1. C on O's site with added H near the interface of amorphous SiO2 on amorphous InGaZnO4 (model 2), 1.7 Å into the amorphous SiO2 from interface 1: HSE06 (remark: one site in one model; a metastable level; the passivant doesn't stay bonded at the defect; its depth differs with its charge; this method missed its lab check) transition level above valence band of amorphous InGaZnO4 (+2/+1) 1.06 eV